DFT results

1. PtCu₂Ag [No. 119]: PET-OMat-S (machine-learned potential) V/N 14.3 Å^3/atom